Task: estimate the PBEsol (partly with r2SCAN force constants) + T-matrix and Boltzmann transport result for a vacancy on Si's site in 3C-SiC in F-43m (charge +2, no free-carrier scattering, 1e20 defects/cm³) (remark: the same calculation in r2SCAN missed its lab check on dopants that give free carriers; the defect's scattering is probably a little low; may not be converged in the phonon mesh; the change in the bonds probably reaches beyond the atoms calculated; rough, as its electronic state depends on the k-points; a lower structure may have been missed; this charge state may not be the stable one; sensitive to a small gap between the defect's levels).
Answer: lattice thermal conductivity κL at 200 K 228 W/(m K), lattice thermal conductivity κL at 400 K 136 W/(m K) and lattice thermal conductivity κL at 600 K 101 W/(m K)